{"compound": "TiNi2Al9", "space_group": "P-1", "method": "GGA-PBEsol", "remark": "doubtful: the cell and its end members may not have kept one structure", "enthalpy of mixing ΔH_mix from the C2/m end members NiAl3 and TiAl3 [meV/atom]": 55.53}
{"compound": "Ti2NiAl9", "space_group": "P-1", "method": "PET-OMat-S (machine-learned potential)", "remark": "doubtful: the cell and its end members may not have kept one structure", "enthalpy of mixing ΔH_mix from the C2/m end members NiAl3 and TiAl3 [meV/atom]": 90.35}